First-principles data

We ran r2SCAN+rVV10 on an unsupported (11-20) slab of corundum-type α-Al2O3 (space group R-3c) containing 6 cation layers (indexed with a = 4.8 Å, b = 4.8 Å, c = 13.0 Å, coverage of 1 NH3 per 36 Å² on each surface) (remark: not checked against measurements) and found that its ⟨M–NH3⟩ bond length for surface NH3 on 1 metal center is 1.96 Å, its mean net Bader charge of NH3 attached to 1 cation at the surface is -0.01 e, its average surface M–O_2c bond length is 1.76 Å, its average q_Bader of surface O bound to 2 cations is -1.61 e, its average surface M–O_3c bond length is 1.86 Å and its average q_Bader of surface O bound to 3 cations is -1.65 e.

When a free-standing TiO2(100) thin film (rutile, P42/mnm, 6 cation layers) ((2×2) cell, 1 NH3(ads)/54 Å² on each side) is calculated with r2SCAN+rVV10 (remark: not checked against measurements), the ⟨M–NH3⟩ bond length for surface NH3 on 1 metal center is 2.21 Å, the mean net Bader charge of NH3 attached to 1 cation at the surface is 0.10 e, the average surface M–O_2c bond length is 1.85 Å, the average q_Bader of surface O bound to 2 cations is -1.10 e, the average surface M–O_3c bond length is 1.98 Å and the average q_Bader of surface O bound to 3 cations is -1.20 e.

We ran r2SCAN+rVV10 on a free-standing (001) film of 6 cation layers cut from polar orthorhombic (Pca21) HfO2 (polar axis c, with 1 NH3 taken up on each face per 26 Å² cell, faces named by its polarization as cut) (remark: not checked against measurements; the film left that phase as it relaxed, and what it became depends on the search) and found that its mean metal–NH3 distance for NH3 bonded to 1 metal atom at the positive polar face is 2.30 Å, its average Bader charge of NH3 coordinated to 1 cation on the positively polarized surface is 0.08 e, its average M–O_2c bond length on the positive polar face is 1.98 Å, its average net atomic charge (Bader) of oxygen with 2 cation neighbors at the polarization's positive face is -1.25 e, its average M–O_4c bond length on the positive polar face is 2.20 Å and its average net atomic charge (Bader) of oxygen with 4 cation neighbors at the polarization's positive face is -1.37 e.

When a free-standing (001) film of 6 cation layers cut from polar orthorhombic (Pca21) Hf0.5Zr0.5O2 (polar axis c, Hf and Zr in alternate planes, with 1 NH3 taken up on each face per 26 Å² cell, faces named by its polarization as cut) is calculated with r2SCAN+rVV10 (remark: not checked against measurements; the film left that phase as it relaxed, and what it became depends on the search), the mean metal–NH3 distance for NH3 bonded to 1 metal atom at the positive polar face is 2.32 Å, the average Bader charge of NH3 coordinated to 1 cation on the positively polarized surface is 0.08 e, the average M–O_2c bond length on the positive polar face is 1.98 Å, the average net atomic charge (Bader) of oxygen with 2 cation neighbors at the polarization's positive face is -1.25 e, the average M–O_4c bond length on the positive polar face is 2.21 Å and the average net atomic charge (Bader) of oxygen with 4 cation neighbors at the polarization's positive face is -1.38 e.

We ran r2SCAN+rVV10 on a free-standing GeO2(110) thin film (rutile, P42/mnm, 4 cation layers) ((2×1) cell, 1 NH3(ads)/36 Å² on each side) (remark: not checked against measurements) and found that its ⟨M–NH3⟩ bond length for surface NH3 on 1 metal center is 2.05 Å, its mean net Bader charge of NH3 attached to 1 cation at the surface is 0.17 e, its average surface M–O_2c bond length is 1.82 Å, its average q_Bader of surface O bound to 2 cations is -1.26 e, its average surface M–O_3c bond length is 1.90 Å and its average q_Bader of surface O bound to 3 cations is -1.29 e.

When a free-standing (111) film of 5 cation layers cut from polar orthorhombic (Pca21) ZrO2 (polar axis c, with 1 NH3 taken up on each face per 46 Å² cell) is calculated with r2SCAN+rVV10 (remark: not checked against measurements), the mean metal–NH3 distance for NH3 bonded to 1 metal atom at the positive polar face is 2.36 Å, the average Bader charge of NH3 coordinated to 1 cation on the positively polarized surface is 0.06 e, the average M–O_2c bond length on the positive polar face is 2.05 Å, the average net atomic charge (Bader) of oxygen with 2 cation neighbors at the polarization's positive face is -1.31 e, the average M–O_3c bond length on the positive polar face is 2.14 Å and the average net atomic charge (Bader) of oxygen with 3 cation neighbors at the polarization's positive face is -1.34 e.

When a free-standing SnO2(100) thin film (rutile, P42/mnm, 6 cation layers) ((2×1) cell, 2 NH3(ads)/30 Å² on each side) is calculated with r2SCAN+rVV10 (remark: not checked against measurements), the ⟨M–NH3⟩ bond length for surface NH3 on 1 metal center is 2.25 Å, the mean net Bader charge of NH3 attached to 1 cation at the surface is 0.10 e, the average surface M–O_2c bond length is 2.05 Å, the average q_Bader of surface O bound to 2 cations is -1.30 e, the average surface M–O_3c bond length is 2.07 Å and the average q_Bader of surface O bound to 3 cations is -1.30 e.

We ran r2SCAN+rVV10 on a free-standing (100) film of 6 cation layers cut from β (C2/m) Ga2O3 (indexed on a 12.2 × 3.0 × 5.8 Å cell, 2×1 cell, with 1 NH3 taken up on each face per 35 Å² cell) (remark: not checked against measurements) and found that its ⟨M–NH3⟩ bond length for surface NH3 on 1 metal center is 2.12 Å, its mean net Bader charge of NH3 attached to 1 cation at the surface is 0.11 e, its average surface M–O_3c bond length is 1.96 Å and its average q_Bader of surface O bound to 3 cations is -1.30 e.